| Formula | Space group | Case | Method | Remark | Activation energy for W-vacancy-mediated diffusion at equilibrium under W-rich conditions, referenced to the most stable site [eV] | Activation energy for C-vacancy-mediated diffusion at equilibrium under W-rich conditions, referenced to the most stable site [eV] | Activation energy for W-vacancy-mediated diffusion at equilibrium under C-rich conditions, referenced to the most stable site [eV] | Activation energy for C-vacancy-mediated diffusion at equilibrium under C-rich conditions, referenced to the most stable site [eV] |
|---|---|---|---|---|---|---|---|---|
| tungsten carbide | P$\bar{6}$m2 | solute Sb atoms, rich limits set by the pure elements or spontaneous vacancies, ignoring other compounds | RPBE on r2SCAN geometries | the same calculation in r2SCAN missed its lab check | 9.37 | 7.70 | 8.97 | 8.91 |